Simulation summary

formula	symmetry	case	functional	result
HfZrRuN3	No. 164	-	PBE	density 10.22 g/cm³; mean distance to the nearest neighbour 2.202 Å; lattice constant a 3.257 Å; lattice constant c 14.61 Å; mean distance from the Ru site to its 6 nearest neighbours 2.163 Å
Cu2NiSn	No. 59	biaxial ε∥ = +4.5%, (001) plane	PBEsol	strain normal to the (001) plane -4.902 %